Within PBEsol on r2SCAN+rVV10 geometries, Zr-substituted perovskite SrTiO3 (1 Zr on Ti sites per 4 formula units) (film orientation: (001), in-plane lattice: clamped to LaNiO3, space group: P4, axes: pseudocubic with a ≤ b) (remark: this method missed its lab check; for one orientation of the dopants) is found to have an optical dielectric constant along the a axis of 5.74, a relative permittivity at optical frequencies for E ∥ b of 5.74 and a high-frequency relative permittivity parallel to the c axis of 5.27.

Within LDA, anatase-phase TiO2 in which 1 Nd and 1 Ta replace Ti atoms in a cell of 8 formula units (stress-free P1 structure, lowest-energy arrangement identified, parent anatase axes, a ≤ b) (remark: the same calculation in PBEsol on the r2SCAN+rVV10 structure missed its lab check) is found to have an optical dielectric constant along the a axis of 6.18, a relative permittivity at optical frequencies for E ∥ b of 6.05 and a high-frequency relative permittivity parallel to the c axis of 5.53.

Within PBEsol, Zr-substituted perovskite BaTiO3 (4 Zr on Ti sites per 8 formula units) (single SQS, fully relaxed, space group Cc, pseudocubic a ≤ b ≤ c) (remark: the same calculation in PBEsol on the r2SCAN+rVV10 structure missed its lab check) is found to have an optical dielectric constant along the a axis of 5.36, a relative permittivity at optical frequencies for E ∥ b of 5.33 and a high-frequency relative permittivity parallel to the c axis of 5.33.

Within LDA, a perovskite CaTiO3 supercell of 8 formula units with 1 O replaced by N and another 1 by F (stress-free P1 cell, most stable ordering found, pseudocubic frame with a ≤ b ≤ c) (remark: the same calculation in PBEsol on the r2SCAN+rVV10 structure missed its lab check) is found to have an optical dielectric constant along the a axis of 6.17, a relative permittivity at optical frequencies for E ∥ b of 6.19 and a high-frequency relative permittivity parallel to the c axis of 6.16.

Within LDA, Ba-substituted perovskite SrTiO3 (1 Ba on Sr sites per 4 formula units) ((001)-oriented film under 0% biaxial strain, space group Pm, pseudocubic axes with a ≤ b) (remark: the same calculation in PBEsol on the r2SCAN+rVV10 structure missed its lab check; for one orientation of the dopants; its symmetry isn't settled) is found to have an optical dielectric constant along the a axis of 6.32, a relative permittivity at optical frequencies for E ∥ b of 6.32 and a high-frequency relative permittivity parallel to the c axis of 6.35.

Within PBEsol, anatase TiO2 with 4 In for Ti and 4 Ta for Ti in 8 formula units (lowest arrangement found, stress-free, space group P2/c, the ideal anatase cell's axes a ≤ b) (remark: the same calculation in PBEsol on the r2SCAN+rVV10 structure missed its lab check) is found to have an optical dielectric constant along the a axis of 4.38, a relative permittivity at optical frequencies for E ∥ b of 4.38 and a high-frequency relative permittivity parallel to the c axis of 4.40.

Within PBEsol on r2SCAN+rVV10 geometries, perovskite SrTiO3 with 2 Ga substituting for Ti and 1 O vacancy per 4 formula units (lowest arrangement found, stress-free, space group Amm2, pseudocubic axes a ≤ b ≤ c) (remark: this method missed its lab check) is found to have an optical dielectric constant along the a axis of 4.79, a relative permittivity at optical frequencies for E ∥ b of 5.05 and a high-frequency relative permittivity parallel to the c axis of 4.60.

Within PBEsol on r2SCAN+rVV10 geometries, rutile-structured TiO2 with Ti-site co-substitution of 1 Sr and 2 Ta per 8-f.u. supercell (lowest-energy configuration found, relaxed to zero stress, space group Cm, parent rutile axes with a ≤ b) (remark: this method missed its lab check) is found to have an optical dielectric constant along the a axis of 5.40, a relative permittivity at optical frequencies for E ∥ b of 5.40 and a high-frequency relative permittivity parallel to the c axis of 6.27.